First-principles data

We ran ωB97M-V//ωB97X-D3(BJ) on the gas-phase dissociative ionization e⁻ + CF2=C=CF2 → C3F3 + F⁺ + 2 e⁻ (parent molecule: tetrafluoroallene) and found that its Eth (thermochemical, 0 K) is 22.57 eV. We ran r²SCAN-D4//ωB97X-D3(BJ) on Li⁺ production in the gas phase through e⁻ + LiCl → Li⁺ + Cl + 2e⁻ (remark: not checked against measurements) and found that its Eth (thermochemical, 0 K) is 10.12 eV. When the gas-phase dissociative electron attachment e⁻ + RuCp(SiH3)(CO) → RuCp(CO) + SiH3⁻ is calculated with ωB97M-V//ωB97X-D3(BJ) (remark: not checked against measurements), the Eth (thermochemical, 0 K) is 2.02 eV. We ran ωB97M-V//ωB97X-D3(BJ) on the gas-phase ion-pair formation e⁻ + OPh → Ph⁺ + O⁻ + e⁻ (parent molecule: phenoxyl radical) (remark: not checked against measurements) and found that its Eth (thermochemical, 0 K) is 12.11 eV. When the gas-phase dissociative electron attachment e⁻ + Rh(C5Me5)(CO)2 → Rh(CO)2 + C5Me5⁻ is calculated with ωB97M-V//ωB97X-D3(BJ) (remark: not checked against measurements), the Eth (thermochemical, 0 K) is 2.40 eV. We ran r²SCAN-D4//ωB97X-D3(BJ) on the gas-phase ion-pair formation e⁻ + ZrCl3(OSiMe3) → ZrCl3⁻ + OSiMe3⁺ (rearranged) + e⁻ (remark: not checked against measurements; a ground state's spin is unsure) and found that its Eth (thermochemical, 0 K) is 10.49 eV. When the gas-phase dissociative electron attachment e⁻ + RuI(CO)3 → Ru(CO)3 + I⁻ is calculated with ωB97M-V//ωB97X-D3(BJ) (remark: not checked against measurements), the Eth (thermochemical, 0 K) is -0.35 eV. When the dissociative attachment process e + MoH4 → H⁻ + MoH3 in the gas phase is calculated with CCSD(T)//ωB97X-D3(BJ) (remark: not checked against measurements), the Eth (thermochemical, 0 K) is 1.73 eV. When the gas-phase dissociative ionization e⁻ + SiCl2(NEtMe) → SiCl(NEtMe)⁺ + Cl + 2 e⁻ is calculated with r²SCAN-D4//ωB97X-D3(BJ) (remark: not checked against measurements), the Eth (thermochemical, 0 K) is 11.08 eV. We ran B2GP-PLYP-D3(BJ)//ωB97X-D3(BJ) on the gas-phase dissociative ionization e⁻ + SiF3(acac) → SiF3 + acac⁺ (rearranged) + 2 e⁻ (acac: acetylacetonato) (remark: not checked against measurements) and found that its Eth (thermochemical, 0 K) is 13.11 eV. We ran PBE0-D3(BJ)//ωB97X-D3(BJ) on the gas-phase dissociative electron attachment e⁻ + Cu(hfac) → Cu⁻ + hfac (hfac: hexafluoroacetylacetonato) (remark: not checked against measurements) and found that its Eth (thermochemical, 0 K) is 2.52 eV. We ran ωB97M-V//ωB97X-D3(BJ) on the gas-phase dissociative ionization e⁻ + ZrF4(NMe3) → ZrF3(NMe3) + F⁺ + 2 e⁻ (remark: not checked against measurements) and found that its Eth (thermochemical, 0 K) is 24.23 eV. We ran PBE0-D3(BJ)//ωB97X-D3(BJ) on the gas-phase dissociative electron attachment e⁻ + Mn(MeCp)(CO)2 → Mn(CO)2⁻ + MeCp (remark: not checked against measurements; a ground state's spin is unsure) and found that its Eth (thermochemical, 0 K) is 2.60 eV. We ran ωB97M-V//ωB97X-D3(BJ) on the gas-phase dissociative electron attachment e⁻ + S(OMe)2 → S(OMe) + OCH3⁻ (remark: not checked against measurements) and found that its Eth (thermochemical, 0 K) is 1.25 eV. We ran r²SCAN-D4//ωB97X-D3(BJ) on the gas-phase dissociative electron attachment e⁻ + Mo(O)H2 → Mo(O)H + H⁻ (remark: not checked against measurements) and found that its Eth (thermochemical, 0 K) is 2.22 eV. We ran PBE0-D3(BJ)//ωB97X-D3(BJ) on the dissociative attachment process e + YBr2 → Br⁻ + YBr in the gas phase (remark: not checked against measurements) and found that its Eth (thermochemical, 0 K) is 1.24 eV. We ran B2GP-PLYP-D3(BJ)//ωB97X-D3(BJ) on the SiHCl⁻ + F dissociation channel of electron attachment to an isolated SiHFCl molecule (remark: not checked against measurements) and found that its Eth (thermochemical, 0 K) is 4.03 eV. When electron-attachment-induced dissociation of gaseous CuH into Cu⁻ and a neutral hydrogen atom is calculated with r²SCAN-D4//ωB97X-D3(BJ) (remark: not checked against measurements), the Eth (thermochemical, 0 K) is 1.55 eV. We ran r²SCAN-D4//ωB97X-D3(BJ) on the gas-phase ion-pair formation e⁻ + AlHMeCl → AlHCl⁺ + CH3⁻ + e⁻ (remark: not checked against measurements) and found that its Eth (thermochemical, 0 K) is 10.96 eV. We ran B2GP-PLYP-D3(BJ)//ωB97X-D3(BJ) on the gas-phase ion-pair formation e⁻ + MoFCl2 → MoFCl⁺ + Cl⁻ + e⁻ (remark: not checked against measurements) and found that its Eth (thermochemical, 0 K) is 9.24 eV. When the gas-phase dissociative electron attachment e⁻ + C5F12 → n-C4F9⁻ + CF3 (parent molecule: perfluoropentane) is calculated with B2GP-PLYP-D3(BJ)//ωB97X-D3(BJ) (remark: not checked against measurements), the Eth (thermochemical, 0 K) is 1.72 eV. When the gas-phase ion-pair formation e⁻ + ZnMe2 → ZnMe⁺ + CH3⁻ + e⁻ is calculated with B2GP-PLYP-D3(BJ)//ωB97X-D3(BJ) (remark: not checked against measurements), the Eth (thermochemical, 0 K) is 10.36 eV. When the gas-phase DEA process e⁻ + V(NH2) → V + NH2⁻ is calculated with r²SCAN-D4//ωB97X-D3(BJ) (remark: not checked against measurements; a ground state's spin is unsure), the Eth (thermochemical, 0 K) is 3.42 eV. When the gas-phase dissociative electron attachment e⁻ + ZrCpMe2 → ZrMe2⁻ + Cp is calculated with B2GP-PLYP-D3(BJ)//ωB97X-D3(BJ) (remark: not checked against measurements; spin-contaminated), the Eth (thermochemical, 0 K) is 4.12 eV. We ran CCSD(T)//ωB97X-D3(BJ) on the gas-phase dissociative electron attachment e⁻ + InH3(NCMe) → InH3⁻ + MeCN (NCMe: acetonitrile) (remark: not checked against measurements) and found that its Eth (thermochemical, 0 K) is -0.02 eV. When the gas-phase dissociative ionization e⁻ + Al(NEt2)2 → Al(NEt2) + NEt2⁺ (rearranged) + 2 e⁻ is calculated with PBE0-D3(BJ)//ωB97X-D3(BJ) (remark: not checked against measurements), the Eth (thermochemical, 0 K) is 7.09 eV. We ran CCSD(T)//ωB97X-D3(BJ) on the gas-phase electron-impact dissociative ionization e + TiCl2(NH2)2 → TiCl(NH2)2⁺ + Cl + 2e (remark: not checked against measurements; some of this molecule's thresholds have a large triples correction) and found that its Eth (thermochemical, 0 K) is 11.54 eV. When the gas-phase dissociative ionization e⁻ + AlMeCl → AlCl + CH3⁺ + 2 e⁻ is calculated with PBE0-D3(BJ)//ωB97X-D3(BJ) (remark: not checked against measurements), the Eth (thermochemical, 0 K) is 11.56 eV. We ran PBE0-D3(BJ)//ωB97X-D3(BJ) on the C2F3⁻ + Br dissociation channel of electron attachment to an isolated C2F3Br molecule (parent molecule: bromotrifluoroethylene) (remark: not checked against measurements) and found that its Eth (thermochemical, 0 K) is 1.35 eV. When the process e⁻ + GeF(NH2)3 → GeF(NH2)2⁻ + NH2 (DEA, gas phase) is calculated with PBE0-D3(BJ)//ωB97X-D3(BJ) (remark: not checked against measurements), the Eth (thermochemical, 0 K) is 1.64 eV. We ran ωB97M-V//ωB97X-D3(BJ) on the gas-phase ion-pair formation e⁻ + Sn(NEtMe) → Sn⁻ + NEtMe⁺ (rearranged) + e⁻ (remark: not checked against measurements) and found that its Eth (thermochemical, 0 K) is 6.51 eV. We ran r²SCAN-D4//ωB97X-D3(BJ) on the dissociative attachment process e + C2H6 → H⁻ + C2H5 in the gas phase (parent molecule: ethane) (remark: not checked against measurements) and found that its Eth (thermochemical, 0 K) is 3.37 eV.